An F atom (bonded to H, and to Si of the surface) of intact adsorbed HF on bare β-Si3N4(10-10) (coverage 0.76 per nm²) was studied in HSE06 ΔSCF on r²SCAN+rVV10 geometries (remark: not checked against measurements; at best metastable, as a reacted form is lower; less sure, as electrons probably drifted into a level that the hole pulls down), where its F 1s BE shift (reference: F attached to H in HF vapor) equals 1.61 eV.
An O atom (neighbours Ga at 1.84 Å (which has 4 O), Ga at 1.88 Å (4 O), Zn at 1.95 Å (4 O)) in amorphous In-Ga-Zn oxide (In:Ga:Zn = 1:1:2) (defect-free, quenched sample 7, 1 eV broadening, energy scale calibrated to ZnO's measured peak) was studied in r²SCAN with a full core hole (remark: not checked against measurements; a learned potential made the glass), where its cross section at the 1st of 3 maxima in the O K-edge NEXAFS spectrum equals 1.16 Mb, its X-ray absorption cross-section σ at the 2nd of 3 O K-edge peaks equals 0.89 Mb and its O K-edge NEXAFS cross section at the 3rd of 3 maxima equals 0.56 Mb.
A surface Ru atom (bonded to 9 Ru, and to Ru of the adsorbate; level with the adsorbate-free surface's top heavy atom; one of 3 alike) beside intact adsorbed (benzene)(1,3-cyclohexadiene)ruthenium on clean Ru(0001) (at a coverage of 0.99/nm²) was studied in r²SCAN ΔSCF on r²SCAN+rVV10 geometries (remark: its lab check passed, but had no case like this; partly dissociated, with a bond stretched by over 18%), where its Ru 3d5/2 BE (vs. EF, one-point calibration to experiment) equals 279.75 eV, its binding energy offset of the ruthenium 3d5/2 photoemission peak from the substrate's own peak equals -0.24 eV, its initial-state term of ΔEB(Ru 3d5/2) relative to the substrate line equals -0.18 eV and its Ru 3d5/2 XPS shift due to final-state effects, measured from the substrate's own peak equals -0.06 eV.
a slab model of the orthorhombic Pca21 HfO2 (111) surface (free-standing, 10 cation layers) (P ∥ c, F⁻(ads) on the P+ face and substitutional F_O on the P− face, 1 of each per 45 Å² cell) was studied in r²SCAN+rVV10 (remark: the same calculation in HSE06 missed its lab check; the k-mesh can miss a band edge), where its ionization energy from the bulk VBM at the positive polar surface equals 8.11 eV and its depth of the bulk valence band maximum below the vacuum level of the negative polar face equals 7.12 eV.
a slab model of the orthorhombic Pca21 ZrO2 (101) surface (free-standing, 8 cation layers) (c-axis polarization, NH-for-O substitution on both sides of the slab (3 per side, cell area 37 Å²)) was studied in r²SCAN+rVV10 (remark: not checked against measurements; it may have no barrier to the lower form; only metastable), where its cation sublattice layer spacing L1–L2 (L1 at the positive face of the polarization P) equals 1.526 angstrom, its cation sublattice layer spacing L2–L3 (L1 at the positive face of the polarization P) equals 1.909 angstrom, its cation sublattice layer spacing L3–L4 (L1 at the positive face of the polarization P) equals 1.901 angstrom, its cation sublattice layer spacing L4–L5 (L1 at the positive face of the polarization P) equals 1.836 angstrom, its cation sublattice layer spacing L5–L6 (L1 at the positive face of the polarization P) equals 1.858 angstrom and its cation sublattice layer spacing L6–L7 (L1 at the positive face of the polarization P) equals 1.936 angstrom.
An In atom (bonded to 6 O; to 5 O without the defect; 3.88 Å from the defect) at an O vacancy (charge 0; the missing O was bonded to 2 In and 1 Ga; nearest metals In at 1.5 Å, In at 1.8 Å, Ga at 2.2 Å, In at 3.6 Å and Ga at 3.7 Å) in non-crystalline In–Ga–Zn oxide with [In]:[Ga]:[Zn] = 3:2:1 was studied in r2SCAN meta-GGA (remark: such values missed their lab check, which had only other elements; a learned potential made the glass; the structure isn't a minimum in HSE06), where its ¹¹⁵In NMR quadrupolar coupling parameter C_Q equals 235 MHz and its η (EFG) equals 0.62.
Within harmonic transition-state theory on RPBE//rev-vdW-DF2, Al(CH3)Cl* → AlCl* + CH3* on Al/Ru-terminated RuAl(110) is found to have a log10 of the forward rate constant in s⁻¹ at 200 °C of 9.6, a log10 of the forward rate constant in s⁻¹ at 300 °C of 9.9, a log10 of the forward rate constant in s⁻¹ at 400 °C of 10.2 and a log10 kb (s⁻¹ per site, unit coverages) at 300 °C of 10.8.
A Ni substitutional on Ti (Ni(Ti)) in rutile titanium(IV) oxide (charge +2, spin 1, about Cs symmetry, nucleus: O with 3 Ti at 1.93 to 2.04 Å, 2.75 Å from the atom with the most spin) was studied in PBEsol on HSE06 geometries (remark: a lower, rearranged state exists; the ground state is unsure; not a gapped ground state in this method), where its ¹⁷O A_iso equals -3.88 MHz, its ¹⁷O anisotropic hfi parameter (A∥ − a)/2 equals 2.77 MHz, its ¹⁷O quadrupole coupling constant equals -1.35 MHz and its atomic spin population (Voronoi partitioning) equals 0.065 electrons.
Within rev-vdW-DF2, the reaction SiH3CH3* → CH3* + SiH3* on Ru/Si-terminated CsCl-type RuSi(110) precovered with 2.1 tmm per nm² (0.97 nm² cell, tmm: trimethylenemethane) (remark: the surface itself rearranges) is found to have a C-Si separation at the saddle point for the dissociating bond of 2.33 angstrom, a ν_imag of the transition state (magnitude, slab frozen) of 177 cm⁻¹, a Q_ads^TS (Bader, net) of -0.08 e and a zero-point vibrational energy correction to the forward reaction barrier of -0.05 eV.
A complex of a Zn substitutional on Ga and a Zn substitutional on Ga (Zn(Ga)–Zn(Ga)) in monoclinic gallium sesquioxide (charge -1, spin 1/2, on the Ga site with 4 O at a mean 1.84 Å and the Ga site with 4 O at a mean 1.84 Å, about Cs symmetry, nucleus: Ga with 6 O at 1.95 to 2.02 Å, 3.46 Å from the atom with the most spin) was studied in r²SCAN on HSE06 geometries (remark: the isotropic part lacks core polarization; in a test radical the isotropic part was over 25% off the all-electron value), where its A_iso(⁶⁹Ga) equals -9.86 MHz and its anisotropic part (A∥ − a_iso)/2 of the ⁶⁹Ga hyperfine interaction equals 0.46 MHz.
Within HSE06 ΔSCF on r²SCAN+rVV10 geometries, a surface Al atom (bonded to 5 O, and to C of the adsorbate; 1.4 Å below the adsorbate-free surface's top heavy atom) beside reacted AlMe3 (split into C2H6Al (on Al and O) and CH3 (on Al)) on hydroxylated (1-102)-oriented α-Al2O3 slab with 4.1 singly coordinated and 4.1 bridging OH groups per nm² (at a coverage of 0.82/nm²) (remark: its lab check passed, but had no case like this; other products may be lower) is found to have a binding energy offset of the aluminum 2p3/2 photoemission peak from the substrate's own peak of -0.26 eV.
the aqueous conversion of [NiCl4(H2O)2]⁻ (octahedral, doublet) to [NiCl4]⁻ (tetrahedral, quartet) (balancing H2O in the liquid state) was studied in r²SCAN-D4/SMD//B3LYP-D4 with no outer waters (remark: not checked against measurements), where its standard Gibbs energy difference (products − reactants) at 25 °C equals -24.4 kJ/mol.
the gas-phase adduct of IrF6 with PH3 preceding protonolysis to Ir(PH2)F5 and HF (quartet spin state) was studied in PW6B95-D3(BJ)//ωB97X-D3(BJ) (remark: not checked against measurements; strong spin-orbit coupling is left out), where its enthalpy at 298 K with respect to the infinitely separated reactants equals -57.8 kJ/mol.
Within r²SCAN on HSE06 geometries, a complex of an Al substitutional on Ge and a N substitutional on O (Al(Ge)–N(O)) in rutile germanium(IV) oxide (charge +1, spin 1/2, about C1 symmetry, nucleus: O with 1 N at 1.42 Å, 1 Al at 1.97 Å and 1 Ge at 2.03 Å, 1.42 Å from the atom with the most spin) (remark: this charge is never the stable one; in a test radical the isotropic part was over 25% off the all-electron value) is found to have a ¹⁷O A_iso of -17.3 MHz and a ¹⁷O anisotropic hfi parameter (A∥ − a)/2 of -13.7 MHz.
Within TASK on r²SCAN+rVV10 geometries, a shorted capacitor of polar (Pca21) HfO2 (001) between Zr-ended ZrB2(0001) electrodes (8 cation planes thick, AlB2-type ZrB2 strained to fit the film, abrupt single-domain model, polarization counted from cubic fluorite) (remark: not checked against measurements) is found to have an electric field across the film thickness (negative when opposing the polarisation) of -3.9 MV/cm.
Within r²SCAN on HSE06 geometries, a complex of B at a substitutional site and N at a substitutional site (B(C)–N(C)) in cubic diamond (carbon) (charge -1, spin 1/2, about Cs symmetry, nucleus: C with 4 C at 1.48 to 1.55 Å, 1.48 Å from the atom with the most spin, mean of 2 alike) is found to have an atomic spin population (Voronoi partitioning) of -0.005 electrons.